Simulation summary

- SnH + I⁻ channel of DEA to gaseous SnHI: ωB97M-V//ωB97X-D3(BJ) (remark: not checked against measurements) thermochemical threshold Eth(0 K) -0.34 eV
- gas-phase dissociative ionization e⁻ + Ta(NtBu)H → TaH⁺ + NtBu + 2 e⁻: B2GP-PLYP-D3(BJ)//ωB97X-D3(BJ) (remark: not checked against measurements; a ground state's spin is unsure; lacks the spin-orbit correction) thermochemical threshold Eth(0 K) 13.54 eV
- the gas-phase dissociative electron attachment e⁻ + V(O)H2 → V(O)H⁻ + H: CCSD(T)//ωB97X-D3(BJ) (remark: not checked against measurements; some of this molecule's thresholds have a large triples correction) thermochemical threshold Eth(0 K) 1.32 eV
- the gas-phase dissociative electron attachment e⁻ + IrO2Cl2 → IrO2Cl⁻ + Cl: r2SCAN-D4//ωB97X-D3(BJ) (remark: not checked against measurements) thermochemical threshold Eth(0 K) -0.85 eV
- gas-phase dissociative ionization e⁻ + AcOEt → OAc + C2H5⁺ + 2 e⁻, parent molecule: ethyl acetate: B2GP-PLYP-D3(BJ)//ωB97X-D3(BJ) (remark: this method's mean absolute error is over its lab check's limit) thermochemical threshold Eth(0 K) 11.76 eV
- ZrCl3⁻ formation by electron attachment to gas-phase ZrCl3Br with loss of a neutral bromine atom: r2SCAN-D4//ωB97X-D3(BJ) (remark: not checked against measurements; a ground state's spin is unsure) thermochemical threshold Eth(0 K) 3.01 eV
- Cl⁺ fragment ion production via e⁻ + ReOCl → ReO + Cl⁺ + 2e⁻ in the gas phase: PBE0-D3(BJ)//ωB97X-D3(BJ) (remark: not checked against measurements; a ground state's spin is unsure; lacks the spin-orbit correction) thermochemical threshold Eth(0 K) 17.66 eV
- the gas-phase dissociative ionization e⁻ + YCl3 → YCl2 + Cl⁺ + 2 e⁻: ωB97M-V//ωB97X-D3(BJ) (remark: not checked against measurements) thermochemical threshold Eth(0 K) 18.33 eV
- V⁺ + SH + 2e⁻ product channel in the electron ionization of gas-phase V(SH): B2GP-PLYP-D3(BJ)//ωB97X-D3(BJ) (remark: not checked against measurements) thermochemical threshold Eth(0 K) 9.66 eV
- gas-phase electron-impact dissociative ionization e + InI2 → InI⁺ + I + 2e: ωB97M-V//ωB97X-D3(BJ) (remark: not checked against measurements) thermochemical threshold Eth(0 K) 9.68 eV
- the gas-phase dissociative electron attachment e⁻ + AsH2(SMe) → AsH(SMe)⁻ + H: B2GP-PLYP-D3(BJ)//ωB97X-D3(BJ) (remark: not checked against measurements) thermochemical threshold Eth(0 K) 1.47 eV
- the gas-phase dissociative ionization e⁻ + 2-C5F8 → C2F5 + CF3CC⁺ (rearranged) + 2 e⁻, parent molecule: octafluoro-2-pentyne: r2SCAN-D4//ωB97X-D3(BJ) thermochemical threshold Eth(0 K) 15.06 eV
- gas-phase dissociative electron attachment e⁻ + TiCl(NMe2)2 → TiCl(NMe2) + NMe2⁻: ωB97M-V//ωB97X-D3(BJ) (remark: not checked against measurements) thermochemical threshold Eth(0 K) 2.99 eV
- the gas-phase dissociative ionization e⁻ + CoH2Cl → CoHCl⁺ (rearranged) + H + 2 e⁻: PBE0-D3(BJ)//ωB97X-D3(BJ) (remark: not checked against measurements; a ground state's spin is unsure; a species has a lower, rearranged form) thermochemical threshold Eth(0 K) 9.05 eV
- gas-phase dissociative ionization e⁻ + Hf(NH2)(NMe2)2 → Hf(NH2)(NMe2) + NMe2⁺ + 2 e⁻: PBE0-D3(BJ)//ωB97X-D3(BJ) (remark: not checked against measurements; a ground state's spin is unsure; the ion is taken intact, though it has a lower isomer) thermochemical threshold Eth(0 K) 12.50 eV
- the gas-phase dissociative electron attachment e⁻ + Ru(chd)(CO)3 → Ru(CO)3⁻ + chd, chd: 1,3-cyclohexadiene: PBE0-D3(BJ)//ωB97X-D3(BJ) (remark: not checked against measurements) thermochemical threshold Eth(0 K) 0.96 eV
- gas-phase dissociative ionization e⁻ + Ir(iPr-amd)(CO) → Ir(iPr-amd) + CO⁺ + 2 e⁻, iPr-amd: N,N'-diisopropylacetamidinato: r2SCAN-D4//ωB97X-D3(BJ) (remark: not checked against measurements) thermochemical threshold Eth(0 K) 17.41 eV
- the gas-phase dissociative electron attachment e⁻ + MoCl5(AsH3) → MoCl4(AsH3)⁻ + Cl: B2GP-PLYP-D3(BJ)//ωB97X-D3(BJ) (remark: not checked against measurements) thermochemical threshold Eth(0 K) -0.68 eV
- CoCl(OH2) + Cl⁻ channel of DEA to gaseous CoCl2(OH2): ωB97M-V//ωB97X-D3(BJ) (remark: not checked against measurements) thermochemical threshold Eth(0 K) 0.17 eV
- gas-phase ion-pair formation e⁻ + Hf(NEtMe) → Hf⁺ + NEtMe⁻ + e⁻: r2SCAN-D4//ωB97X-D3(BJ) (remark: not checked against measurements; an atom's spin-orbit lowering may be too small) thermochemical threshold Eth(0 K) 9.85 eV
- gas-phase dissociative ionization e⁻ + InMeI → InMe⁺ + I + 2 e⁻: ωB97M-V//ωB97X-D3(BJ) (remark: not checked against measurements) thermochemical threshold Eth(0 K) 8.99 eV
- gas-phase ion-pair formation e⁻ + SiMe2(SiMe3) → SiMe2⁻ + SiMe3⁺ + e⁻: r2SCAN-D4//ωB97X-D3(BJ) (remark: not checked against measurements) thermochemical threshold Eth(0 K) 8.15 eV
- gas-phase dissociative ionization e⁻ + SnMeBr3 → SnBr3 + CH3⁺ + 2 e⁻: ωB97M-V//ωB97X-D3(BJ) (remark: not checked against measurements) thermochemical threshold Eth(0 K) 12.53 eV
- the gas-phase dissociative ionization e⁻ + HfCl3(OEt) → HfCl3 + OEt⁺ (rearranged) + 2 e⁻: PBE0-D3(BJ)//ωB97X-D3(BJ) (remark: not checked against measurements) thermochemical threshold Eth(0 K) 11.58 eV
- gas-phase ion-pair formation e⁻ + Ru(acac)2(CO)2 → Ru(acac)2(CO)⁻ + CO⁺ + e⁻, acac: acetylacetonato: B2GP-PLYP-D3(BJ)//ωB97X-D3(BJ) (remark: not checked against measurements) thermochemical threshold Eth(0 K) 14.64 eV
- gas-phase dissociative electron attachment e⁻ + Ta(NtBu)H2 → TaH2 + NtBu⁻: r2SCAN-D4//ωB97X-D3(BJ) (remark: not checked against measurements; a ground state's spin is unsure) thermochemical threshold Eth(0 K) 5.99 eV
- Cl⁺ fragment ion production via e⁻ + SeCl(NCO) → Se(NCO) + Cl⁺ + 2e⁻ in the gas phase: r2SCAN-D4//ωB97X-D3(BJ) (remark: not checked against measurements) thermochemical threshold Eth(0 K) 15.54 eV
- dissociative ionization of gaseous Ti(SH)3 to Ti(SH)2⁺ + SH + 2e⁻ by electron impact: r2SCAN-D4//ωB97X-D3(BJ) (remark: not checked against measurements) thermochemical threshold Eth(0 K) 10.88 eV
- H⁺ fragment ion production via e⁻ + CHCl2I → CCl2I + H⁺ + 2e⁻ in the gas phase: PBE0-D3(BJ)//ωB97X-D3(BJ) thermochemical threshold Eth(0 K) 17.35 eV
- gas-phase ion-pair formation e⁻ + nBu → CH3CH2CH2CH⁺ (rearranged) + H⁻ + e⁻, parent molecule: butyl radical: B2GP-PLYP-D3(BJ)//ωB97X-D3(BJ) (remark: not checked against measurements) thermochemical threshold Eth(0 K) 10.22 eV
- gas-phase electron-impact dissociative ionization Nb(O)H2 + e⁻ → NbH2⁺ (rearranged) + O + 2e⁻: ωB97M-V//ωB97X-D3(BJ) (remark: not checked against measurements; unsure, as CCSD(T) disagrees) thermochemical threshold Eth(0 K) 14.67 eV
- the gas-phase dissociative ionization e⁻ + TaCl2Br2 → TaCl2Br⁺ + Br + 2 e⁻: ωB97M-V//ωB97X-D3(BJ) (remark: not checked against measurements) thermochemical threshold Eth(0 K) 11.16 eV